DFT results

Compound; Space group; Case; Theory; Remark; Result
Zr2Mo2CrC5; R3m; +2% uniaxial strain parallel to [0001]; HSE06; -; calculated band-gap energy 0.00 eV
MgHgSn2As4; I-4; -; GAM; without LO-TO splitting; top zone-centre optical mode 250 cm^-1